DFT results

| Compound | Space group | Case | Functional | Remark | Result |
|---|---|---|---|---|---|
| scission of Zr(C<sub>2</sub>H<sub>4</sub>)Cl<sub>3</sub>* into ZrCl<sub>3</sub>* and C<sub>2</sub>H<sub>4</sub>* on Al-terminated ZrAl<sub>3</sub> (110) in the D0₂₃ (ZrAl3-type) structure | - | - | r²SCAN+rVV10//rev-vdW-DF2 | this method puts whole depositions too far uphill | ΔE<sub>rxn</sub> (species adsorbed separately) 0.71 eV |
| iridium monosilicide | Pnma | substitutional silver impurity at the iridium site, element-rich limits at μ<sub>i</sub> = μ<sub>i</sub>(pure element) or where a vacancy formation energy reaches zero, other compounds neglected | optB86b-vdW on r²SCAN geometries | not checked against measurements | defect formation energy of dissolved Ag, Ir-rich chemical potentials, bulk Ag reference 1.31 eV; defect formation energy of dissolved Ag, Si-rich chemical potentials, bulk Ag reference 0.01 eV |
| diamond cubic silicon | - | tellurium-germanium pair (Te<sub>Si</sub>–Ge<sub>Si</sub>), charge +1, spin 1/2, about C3v symmetry, nucleus: Si with 4 Si at 2.35 to 2.36 Å, 10.06 Å from the atom with the most spin, mean of 3 alike | PBEsol on HSE06 geometries | probably depends on the cell's size; sensitive to the k-mesh; the isotropic part lacks core polarization | A<sub>iso</sub>(²⁹Si) -17.2 MHz; ²⁹Si dipolar hyperfine coupling T (A∥ = a<sub>iso</sub> + 2T) -0.24 MHz |
| bare Al(111) | - | ordered monolayer of the thiol C11H24S (R-SH → RS* + ½ H2, R = undecyl), 3.63 molecules per nm², 1 per cell | BEEF-vdW on rev-vdW-DF2 geometries | not checked against measurements | bare-surface work function Φ<sub>0</sub> 4.28 eV |